Calculated properties

Compound & Symmetry & Case & Theory & Remark & Result \\
\hline
rhombohedral YOF & R-3m & interstitial K & HSE06 & this charge state isn't settled & nearest-neighbour distance d$_{NN}$ of K (neighbour: F), charge -2 2.36 angstrom; nearest-neighbour distance d$_{NN}$ of K (neighbour: F), charge -3 2.35 angstrom \\
fluorite CaF$_{2}$ & - & substitutional K on the Ca site ($\mathrm{K_{Ca}}$) & DD-RSH-CAM & - & nearest-neighbour distance d$_{NN}$ of K (neighbour: F), charge +1 2.43 angstrom; distance of the K atom from the lattice site, charge +1 0.13 angstrom; nearest-neighbour distance d$_{NN}$ of K (neighbour: F), charge 0 2.51 angstrom; distance of the K atom from the lattice site, charge 0 0.06 angstrom; nearest-neighbour distance d$_{NN}$ of K (neighbour: F), charge -1 2.56 angstrom; distance of the K atom from the lattice site, charge -1 0.00 angstrom \\